Computed values

Compound, Symmetry, System, Theory, Remark, Result
Ga2V2O7, C2/m, "(010) surface, 4.3 Å film", r²SCAN, -, work function 4.64 eV
In2Ga2BAs5, "I-4m2, No. 119", "(100) facet, 7.9 Å film", r2SCAN+D3(BJ), -, E_surf 0.71 J/m^2
CaPtGeSi2, "I4mm, No. 107", -, LDA, -, mean density of states in a window of roughly ±0.2 eV centred on E_F 0.273 states/eV per atom
barium aluminum gallium selenide (BaAlGaSe4), "Ama2, No. 40", -, PET-MAD-S 1.6 (machine-learned potential), -, V/N 29.3 Å³/atom
PtZnIn intermetallic, "F-43m, No. 216", "(110) facet, 8.7 Å film", HSE12s+SOC, -, work function 4.30 eV
W2V2S5Te3, "P3m1, No. 156", "Mo atom occupying a W lattice site (Mo_W) (next to 6 Te), 1 in 6", HSE06+D3(BJ), -, mean density of states in a window of roughly ±0.4 eV centred on E_F 0.111 states/eV per atom; spin polarization P close to the Fermi level 13.45 %; total spin moment per cell 6.079 μB; largest single-site spin moment (m_max) 1.176 μB
CrRh5, P-62m, "(10-10) surface, 16.0 Å film", optB88-vdW, -, work function 4.48 eV
Ca4Y3ScTe8, R-3m, "neutral Y interstitial, 32-atom cell", r²SCAN, -, maximum displacement of a host atom from its unrelaxed position 2.445 Å
Ag4Sn, I4/m, "(110) surface, 4.6 Å film", HISS, doubtful, mean density of states in a window of roughly ±0.2 eV centred on E_F 0.336 states/eV per atom
Ti3Mn8Al intermetallic, "P3m1, No. 156", "Hf atom occupying a Ti lattice site (Hf_Ti) (next to 3 Al, 12 Mn and 1 Ti), 1 in 9", EV93, -, mean density of states in a window of roughly ±0.4 eV centred on E_F 1.137 states/eV per atom
La3Co3Bi intermetallic, "P63/m, No. 176", -, SevenNet-l3i5 (machine-learned potential), -, Hill shear modulus 18.88 GPa; Hill Young's modulus E_H 50.47 GPa; stiffness matrix element C11 72.76 GPa; stiffness matrix element C12 40.11 GPa; stiffness matrix element C13 35.05 GPa; stiffness matrix element C33 101.3 GPa
Ca6Pt5Ag intermetallic, -, "(010) film, about 7 Å thick ({110} on the underlying cubic axes)", HSE06, doubtful, work function 2.98 eV
cesium rubidium bismuth fluoride (CsRb2BiF6), "R3, No. 146", "neutral vacant F site (Va_F) (site 2 of 2), 40-atom cell, from the pure elements", r²SCAN, doubtful: it includes the strain energy of another functional's geometry, formation energy 5.31 eV
zirconium molybdenum silicide (ZrMoSi), "Pnma, No. 62", "(001) facet, 8.2 Å film", optB88-vdW, -, work function 4.37 eV
Ta2NbNi3Al6 intermetallic, "Cm, No. 8", "neutral vacant Al site (Va_Al) (site 4 of 6), 36-atom cell", HSE06, -, mean density of states in a window of roughly ±0.4 eV centred on E_F 0.494 states/eV per atom
Be2GeSiAs4, I-4, -, HSE06, -, V/N 19.2 Å³/atom
Sc4Pd2CuGa intermetallic, "R-3m, No. 166", "Al atom occupying a Ga lattice site (Al_Ga), 1 in 4", HISS, -, mean density of states in a window of roughly ±0.4 eV centred on E_F 0.453 states/eV per atom
SrCu7O12, Im-3, "F substituting for O, 1 in 24", LDA, -, mean density of states in a window of roughly ±0.4 eV centred on E_F 0.624 states/eV per atom
Sr2Ni2SbAsN, "P1, No. 1", -, r²SCAN, -, mean density of states in a window of roughly ±0.4 eV centred on E_F 0.567 states/eV per atom; excess enthalpy over a mechanical mixture of C2/m Sr2Ni2As2N and C2/m Sr2Ni2Sb2N 18.15 meV per atom
Cr2Se2ClI, Pmm2, -, revTPSS, doubtful: the gap is so narrow that the bands may be inverted, average electron effective mass 0.49 m_0
PdAuBi4, P21/c, -, r²SCAN, -, V/N 27.1 Å³/atom
Ag2Te2O7, "Imma, No. 74", -, optB88-vdW, -, mean density of states in a window of roughly ±0.4 eV centred on E_F 0.325 states/eV per atom
Sr2Ru3O8, C2/m, -, r²SCAN, -, formation energy per atom -1.80 eV atom⁻¹
Pd3Au2AgSn6 intermetallic, "C2/m, No. 12", "(100) facet, 19.8 Å film", HSE06, doubtful: it includes the strain energy of another functional's geometry, E_surf 0.91 J/m^2